DFT results

In4NP2As (No. 156) | r2SCAN+rVV10 | calculated band gap 0.00 eV
C3H3BrN2O3 (No. 11), biaxial ε∥ = +0.5%, (001) plane | r2SCAN+D3(BJ) | mean electron mass 4.77 electron masses